Within r2SCAN meta-GGA, Sn substituting for V in V3W5 [Im-3m] (1 in 12) is found to have a lattice parameter a of 6.224 Å, an average distance from the dopant site to its 8 nearest neighbors of 2.773 Å and a ΔV$_{atom}$/V$_{atom}$ of 1.555 %.
Within r2SCAN meta-GGA, the zirconium niobium molybdenum nitride ZrNbMoN$_{3}$ [#164] is found to have a lattice parameter a of 3.001 Å and a c lattice constant of 16.70 Å.
Within r2SCAN meta-GGA, zinc incorporated on the gallium sublattice (Zn$_{Ga}$) in Y-Ni-In-Ga compound Y$_{3}$NiIn$_{2}$Ga$_{3}$ [#157] (1 out of 9) is found to have a lattice parameter a of 7.115 Å, a c lattice constant of 4.335 Å, an average distance from the dopant site to its 6 nearest neighbors of 2.753 Å and a ΔV$_{atom}$/V$_{atom}$ of -0.243 %.
Within r2SCAN+rVV10, MoVS$_{2}$Se$_{2}$ [#187] is found to have a lattice parameter a of 3.247 Å and a c lattice constant of 12.57 Å.
Oxygen incorporated on the fluorine sublattice (O$_{F}$) in Rb$_{2}$OsF$_{2}$Br$_{4}$ [#12] (1 out of 8) was studied in HSE06 hybrid DFT, where its lattice parameter a equals 12.10 Å, its lattice constant b equals 7.663 Å, its c lattice constant equals 7.492 Å, its avg. dopant–NN distance equals 1.707 Å and its ΔV$_{atom}$/V$_{atom}$ equals -0.051 %.
Within r2SCAN meta-GGA, copper incorporated on the palladium sublattice (Cu$_{Pd}$) in lutetium palladium silicide LuPd$_{2}$Si$_{2}$ [#139] (1 out of 10) is found to have a lattice parameter a of 4.053 Å, a c lattice constant of 9.965 Å, an average distance from the dopant site to its 4 nearest neighbors of 2.408 Å and a ΔV$_{atom}$/V$_{atom}$ of -0.905 %.
Zr6InAl [Pm-3] was studied in r2SCAN meta-GGA, where its lattice parameter a equals 5.594 Å.
Within r2SCAN meta-GGA, the V-Cr compound V$_{4}$Cr [#166] is found to have a lattice parameter a of 4.152 Å, a c lattice constant of 12.87 Å, a crystal density of 6.635 g/cm3, a mean NN distance of 2.512 Å and a minimum distance between any two atoms of 2.500 Å.